Calculated properties

Task: estimate the r2SCAN result for WHf2SiO8 in #6 (P = 3 GPa).
Answer: unit-cell parameter a 4.665 Å, unit cell dimension b 2.981 Å, c-axis lattice parameter 9.356 Å, volumetric mass density 8.895 g cm⁻³, mean nearest-neighbour (NN) spacing 1.916 Å and shortest W–neighbor distance in the first coordination shell 1.939 Å

Q: What does PBEsol give for InGa3P3As in #8 ((001)-plane biaxial strain: -2%)?
A: The unit-cell parameter a is 12.84 Å, the unit cell dimension b is 3.877 Å, the c-axis lattice parameter is 6.966 Å, the volumetric mass density is 4.769 g cm⁻³, the mean nearest-neighbour (NN) spacing is 2.363 Å and the shortest Ga–neighbor distance in the first coordination shell is 2.321 Å.

Q: What does r2SCAN+D3(BJ) give for Nb2WMoS8 in #156 ((0001)-plane biaxial strain: +2%)?
A: The unit-cell parameter a is 3.314 Å, the c-axis lattice parameter is 24.32 Å, the volumetric mass density is 5.185 g cm⁻³, the mean nearest-neighbour (NN) spacing is 2.451 Å, the shortest Mo–neighbor distance in the first coordination shell is 2.436 Å and the longest Mo bond length in the first coordination shell is 2.438 Å.

Task: estimate the PBE result for Co2Ni2CuPd in #156 (uniaxial [0001] strain of +1%).
Answer: unit-cell parameter a 2.572 Å, c-axis lattice parameter 25.22 Å, volumetric mass density 9.317 g cm⁻³, mean nearest-neighbour (NN) spacing 2.497 Å, shortest Cu–neighbor distance in the first coordination shell 2.568 Å and longest Cu bond length in the first coordination shell 2.580 Å

Task: estimate the rev-vdW-DF2 result for MgSnGe2O4 in #107 (P = 0.5 GPa).
Answer: unit-cell parameter a 3.724 Å, c-axis lattice parameter 17.70 Å, volumetric mass density 4.768 g cm⁻³, mean nearest-neighbour (NN) spacing 2.055 Å, shortest Mg–neighbor distance in the first coordination shell 1.965 Å and longest Mg bond length in the first coordination shell 1.965 Å

Q: What does r2SCAN+D3(BJ) give for ZrSn2S6 in C2/m (-0.75% biaxial strain in the (001) plane)?
A: The unit-cell parameter a is 18.99 Å, the unit cell dimension b is 3.630 Å, the c-axis lattice parameter is 5.955 Å, the volumetric mass density is 4.216 g cm⁻³, the mean nearest-neighbour (NN) spacing is 2.552 Å and the shortest S–neighbor distance in the first coordination shell is 2.549 Å.

Task: estimate the PBE+D3(BJ) result for Bi2Te3 in #166 ((0001)-plane biaxial strain: -1%).
Answer: unit-cell parameter a 4.344 Å, c-axis lattice parameter 30.58 Å, volumetric mass density 7.984 g cm⁻³, mean nearest-neighbour (NN) spacing 3.096 Å, shortest Bi–neighbor distance in the first coordination shell 3.062 Å and longest Bi bond length in the first coordination shell 3.234 Å
Measurements on unstrained Bi2Te3 (tellurobismuthite, R-3m) find a = 4.383, c = 30.487 Å (hexagonal axes). Measurements on unstrained Bi2Te3 (tetradymite, R-3m) find a density of 7.7 g/cm³.

Task: estimate the rVV10 result for VSnAs2Cl2 in P2/m (at 0.5 GPa).
Answer: unit-cell parameter a 5.596 Å, unit cell dimension b 3.292 Å, c-axis lattice parameter 7.792 Å, volumetric mass density 4.791 g cm⁻³ and mean nearest-neighbour (NN) spacing 2.478 Å

Task: estimate the PBEsol result for 2H-AlP (uniaxial [1-100] strain of +2%).
Answer: unit-cell parameter a 3.913 Å, c-axis lattice parameter 6.316 Å, volumetric mass density 2.329 g cm⁻³, mean nearest-neighbour (NN) spacing 2.372 Å, shortest Al–neighbor distance in the first coordination shell 2.372 Å and longest Al bond length in the first coordination shell 2.385 Å
As measured, unstrained AlP (cubic, F-43m) has a density of 2.4 g/cm³ (300 K).

Q: What does PBEsol give for MgLaLuO4 in #107?
A: The unit-cell parameter a is 3.808 Å, the c-axis lattice parameter is 11.97 Å, the volumetric mass density is 7.694 g cm⁻³ and the mean nearest-neighbour (NN) spacing is 2.045 Å.

Q: What does PBE+U give for YCr2SbO6 in C2/c?
A: The unit-cell parameter a is 10.03 Å, the unit cell dimension b is 5.714 Å, the c-axis lattice parameter is 9.408 Å and the conventional unit cell angle β is 109.6 °.

Q: What does r2SCAN give for Ag5CuSn2 in Pm (+0.8% biaxial strain in the (001) plane)?
A: The unit-cell parameter a is 5.108 Å, the unit cell dimension b is 4.764 Å, the c-axis lattice parameter is 5.972 Å, the volumetric mass density is 9.600 g cm⁻³, the mean nearest-neighbour (NN) spacing is 2.884 Å and the shortest Ag–neighbor distance in the first coordination shell is 2.838 Å.

Task: estimate the PBE result for ordered Al0.5Ga0.5P in #115 (uniaxial [110] strain of -1.5%).
Answer: unit-cell parameter a 3.878 Å, c-axis lattice parameter 5.526 Å, volumetric mass density 3.170 g cm⁻³, mean nearest-neighbour (NN) spacing 2.379 Å, shortest Al–neighbor distance in the first coordination shell 2.378 Å and longest Al bond length in the first coordination shell 2.378 Å

Q: What does r2SCAN give for Zn5S3SeTe in #44?
A: The unit-cell parameter a is 3.967 Å, the unit cell dimension b is 3.968 Å, the c-axis lattice parameter is 27.73 Å, the volumetric mass density is 4.790 g cm⁻³ and the mean nearest-neighbour (NN) spacing is 2.400 Å.

Q: What does r2SCAN give for Pb2TiAsO6 in Fm-3m (at 4 GPa)?
A: The unit-cell parameter a is 7.831 Å, the volumetric mass density is 8.757 g cm⁻³, the mean nearest-neighbour (NN) spacing is 2.115 Å and the mean distance between the arsenic site and the 6 closest atoms is 1.950 Å.

Task: estimate the PBEsol result for ordered Ge0.75Si0.25 in #156.
Answer: unit-cell parameter a 3.946 Å, c-axis lattice parameter 6.514 Å, volumetric mass density 4.649 g cm⁻³ and mean nearest-neighbour (NN) spacing 2.416 Å

Q: What does PBE+D3(BJ) give for CdSnO2 in #11?
A: The unit-cell parameter a is 5.092 Å, the unit cell dimension b is 3.518 Å, the c-axis lattice parameter is 7.798 Å, the volumetric mass density is 6.353 g cm⁻³, the mean nearest-neighbour (NN) spacing is 2.137 Å and the conventional unit cell angle β is 100.0 °.

Q: What does PBEsol give for PbZnS2 in R-3m?
A: The unit-cell parameter a is 3.823 Å, the c-axis lattice parameter is 19.30 Å, the volumetric mass density is 6.868 g cm⁻³ and the mean nearest-neighbour (NN) spacing is 2.654 Å.

Task: estimate the r2SCAN result for InBiGaAlSb4 in #5.
Answer: unit-cell parameter a 9.077 Å, unit cell dimension b 13.26 Å, c-axis lattice parameter 6.420 Å, volumetric mass density 5.513 g cm⁻³ and mean nearest-neighbour (NN) spacing 2.757 Å

Task: estimate the PBE+U result for Na2Fe2C2O7 in #163.
Answer: unit-cell parameter a 5.009 Å and c-axis lattice parameter 16.18 Å

Q: What does PBE give for HfSnS4 in #74?
A: The unit-cell parameter a is 7.335 Å, the unit cell dimension b is 7.440 Å, the c-axis lattice parameter is 10.63 Å, the volumetric mass density is 4.871 g cm⁻³, the mean nearest-neighbour (NN) spacing is 2.571 Å and the shortest Sn–neighbor distance in the first coordination shell is 2.587 Å.

Q: What does PBEsol give for MnZn3 in #194?
A: The unit-cell parameter a is 5.355 Å, the c-axis lattice parameter is 4.264 Å, the volumetric mass density is 7.874 g cm⁻³, the mean nearest-neighbour (NN) spacing is 2.624 Å, the shortest Mn–neighbor distance in the first coordination shell is 2.624 Å and the longest Mn bond length in the first coordination shell is 2.678 Å.
As measured, it has a = 2.75 Å (ε', Ni3Sn type, hcp subcell, metastable quenched phase).

Task: estimate the r2SCAN result for rock salt AgBr in #225 (P = 6 GPa).
Answer: unit-cell parameter a 5.592 Å, volumetric mass density 7.131 g cm⁻³, mean nearest-neighbour (NN) spacing 2.796 Å, shortest Br–neighbor distance in the first coordination shell 2.796 Å, longest Br bond length in the first coordination shell 2.796 Å and volume strain εV -9.564 %
Experimentally, AgBr (cubic, Fm-3m) at ambient pressure has a density of 6473 kg/m³ (293 K). Experimentally, AgBr (fcc, Fm-3m) at ambient pressure has a = 5.77 Å.

Q: What does r2SCAN give for Cs2TeBrF6 in #225?
A: The unit-cell parameter a is 9.958 Å, the volumetric mass density is 3.951 g cm⁻³ and the mean nearest-neighbour (NN) spacing is 2.412 Å.

Q: What does PBE+D3(BJ) give for In8Te2Se3S3 in #6 ((001)-plane biaxial strain: +0.5%)?
A: The unit-cell parameter a is 7.004 Å, the unit cell dimension b is 4.061 Å, the c-axis lattice parameter is 16.71 Å, the volumetric mass density is 5.265 g cm⁻³, the mean nearest-neighbour (NN) spacing is 2.618 Å and the shortest S–neighbor distance in the first coordination shell is 2.533 Å.

Task: estimate the PBE+D3(BJ) result for CdSnS3 in #160 (uniaxial [1-100] strain of -3%).
Answer: unit-cell parameter a 3.771 Å, c-axis lattice parameter 25.64 Å, volumetric mass density 5.056 g cm⁻³, mean nearest-neighbour (NN) spacing 2.542 Å, shortest S–neighbor distance in the first coordination shell 2.454 Å and mean transverse normal strain 1.343 %

Task: estimate the PBE+D3(BJ) result for HfSnSSe3 in #156 ((0001)-plane biaxial strain: +1.5%).
Answer: unit-cell parameter a 3.798 Å, c-axis lattice parameter 11.95 Å, volumetric mass density 6.295 g cm⁻³, mean nearest-neighbour (NN) spacing 2.664 Å, shortest S–neighbor distance in the first coordination shell 2.564 Å and longest S bond length in the first coordination shell 2.564 Å

Q: What does PBE give for Co3NiSi8 in #65?
A: The unit-cell parameter a is 7.584 Å, the unit cell dimension b is 10.75 Å, the c-axis lattice parameter is 3.796 Å, the volumetric mass density is 4.939 g cm⁻³, the mean nearest-neighbour (NN) spacing is 2.313 Å and the shortest Si–neighbor distance in the first coordination shell is 2.307 Å.

Task: estimate the PBE result for Hf3TaFe8 in #156.
Answer: unit-cell parameter a 4.905 Å and c-axis lattice parameter 7.992 Å

Q: What does PBE give for Y2LuScO6 in P3m1 (P3m1 order with 20% unlike pairs)?
A: The unit-cell parameter a is 3.584 Å, the c-axis lattice parameter is 11.58 Å, the volumetric mass density is 6.366 g cm⁻³ and the mean nearest-neighbour (NN) spacing is 2.219 Å.

Q: What does PBEsol give for NiAl2 in #164?
A: The unit-cell parameter a is 2.781 Å, the c-axis lattice parameter is 6.053 Å, the volumetric mass density is 4.614 g cm⁻³ and the mean nearest-neighbour (NN) spacing is 2.453 Å.

Q: What does PBE give for Pb2ZrTiO6 in #123 (P = 5 GPa, initial space group Cmmm)?
A: The unit-cell parameter a is 5.695 Å, the c-axis lattice parameter is 4.067 Å, the volumetric mass density is 8.177 g cm⁻³, the mean nearest-neighbour (NN) spacing is 2.153 Å and the smallest separation between any lead atom and another atom is 2.848 Å.